Calculations on orthorhombic Rh2Si (Pnma) (stoichiometric compound) with PBEsol + transition-state theory with r²SCAN vibrations (remark: the same calculation in r2SCAN missed its lab check on diffusion in compounds; a lower path may exist) yield a Arrhenius activation energy at 300 °C of the net-transport (not tracer) diffusivity of Rh (along c) of 3.21 eV, a log10 of the net-transport (not tracer) diffusivity of Rh in cm²/s at 100 °C (along c) of -44.0, a log10 of the net-transport (not tracer) diffusivity of Rh in cm²/s at 300 °C (along c) of -28.8 and a log10 of the net-transport (not tracer) diffusivity of Rh in cm²/s at 400 °C (along c) of -24.7.